Simulation summary

ωB97X-D3(BJ) predicts that the product complex (PC) for the ligand exchange Ta(CH₃)₃Cl₂(g) + Zn(C₂H₅)₂(g) → Ta(C₂H₅)(CH₃)₂Cl₂(g) + Zn(C₂H₅)(CH₃)(g) (multiplicity: singlet) has a scissile Ta–C bond distance of 4.68 Å, a Mayer bond order for the tantalum–carbon bond that undergoes cleavage in the reaction of 0.00, a scissile Zn–C bond distance of 3.71 Å, a Mayer bond order for the zinc–carbon bond that undergoes cleavage in the reaction of 0.00, a Ta–C distance (bond formed in the reaction) of 2.14 Å and a MBO(Ta–C) for the bond formed during the reaction of 1.06.
HSE06 on r2SCAN+rVV10 geometries predicts that wurtzite AlN with Li on 4.17% of the cation sites and Hf on 8.33% of the cation sites (stress-free, one quasi-random Al42Hf4Li2N48 cell, uniform polarization reversal through the layered hexagonal structure) (remark: not checked against measurements) has an activation barrier for ferroelectric switching of 157.7 meV per formula unit.
r2SCAN+rVV10 with HSE06 band edges predicts that Rh on Mo's site in 3R-MoS2 in R3m has a highest thermodynamically stable charge state of 1 e.
PBEsol ΔSCF on r2SCAN+rVV10 geometries predicts that a surface Hf atom (bonded to 4 O and 2 F, and to C of the adsorbate; 1.0 Å below the adsorbate-free surface's top heavy atom) beside intact adsorbed C2H4 on fluorinated monoclinic HfO2(001), with 7.6 bridging F per nm² (coverage 0.95 per nm²) (remark: its lab check passed, but had no case like this; one of several forms of this termination; the surface is metastable, as it has a lower form; its calibration, in a metal, may not carry over; less sure for a transition metal in a compound) has an EB(Hf 4f7/2) (adsorbate-free surface E_vac = 0, calibrated to one experimental line) of 22.33 eV.
PBEsol on HSE06 geometries predicts that the carbon–carbon complex (C(N)–C(N)) in hexagonal BN (at the measured lattice, charge +1, spin 1/2, about C2v symmetry, nucleus: B with 2 N at 1.42 to 1.44 Å and 1 C at 1.54 Å, 1.54 Å from the atom with the most spin, mean of 2 alike) has an a_iso(¹¹B) of -8.20 MHz, an A_dip(¹¹B) (A∥ = A_iso + 2A_dip) of 0.54 MHz, a boron-11 quadrupole coupling constant (QCC) of 3.93 MHz and an integrated spin magnetization in the atom's Voronoi volume of 0.004 electrons.
r2SCAN+rVV10 gives the band of the skeletal bend at CH bonded to two C and Ir (mixed with the antisymmetric Ir-C stretch of CH bonded to two C and Ir; the lower in wavenumber of 2 such; one mode per cell) at the reacting site after the step O-H* + Ir(EtCp)(cod) → O-Ir(cod)* + EtCpH (cod = 1,5-cyclooctadiene) on α-cristobalite SiO2(101) with 4.9 single silanols per nm² (1.6 nm² cell) (remark: such values missed their lab check in r2SCAN+rVV10; the product may have lower forms) a harmonic vibrational frequency of 616 cm-1 and a harmonic wavenumber after deuteration (H → D) of 538 cm-1.
LAK on r2SCAN geometries predicts that monoclinic β-Ga₂O₃ (C2/m) with 4.17% of the Ga atoms replaced by P (1.6×10²¹ cm⁻³) (uncharged dopants in a regular array, each next to 4 oxygen atoms, r2SCAN lattice as before doping, mirror-only site symmetry, SOC ignored) (remark: not checked against measurements; another form is close in energy, and other methods may prefer it) has a calculated mean energy of the in-gap impurity band above the valence band maximum of 2.50 eV, a calculated lowest energy of the dopant-induced band in the gap, referenced to the top of the valence band of 2.20 eV, a calculated in-gap impurity band top (VBM = 0) of 2.56 eV, a fractional occupancy f of the in-gap impurity band of 100 %, a P character of the in-gap impurity band of 33 % and a proportion of the impurity-induced gap states on the phosphorus atom's nearest neighbours of 45 %.
rev-vdW-DF2 predicts that CN on Al/Co-terminated CoAl(110) with 6.6 preadsorbed Al(CH₃) per nm² (surface cell area 0.91 nm²) (remark: this method missed its lab check on clean surfaces; the program warned about an electronic state) has a formation energy w.r.t. CH₄(g) + NH₃(g) + H₂(g) of 2.33 eV and a change in E_ads with respect to the pristine surface (positive = less strongly bound) of 0.70 eV.